Simulation summary

With HSE06 ΔSCF on r2SCAN+rVV10 geometries, we obtain for a C atom (in C3H9Si; bonded to 3 H and Si; one of 3 alike) of the adsorbed product of the step SiMe3(NMe2) → SiMe3* + NMe2* on fully dehydroxylated α-quartz SiO₂(0001) face with surface siloxane bridges (adsorbate coverage of 0.70 per nm²) (remark: not checked against measurements; the product may have lower forms) a binding-energy offset of the C 1s XPS peak from that of C bonded to 3 H and one Si in gas-phase N-(trimethylsilyl)dimethylamine of -0.12 eV.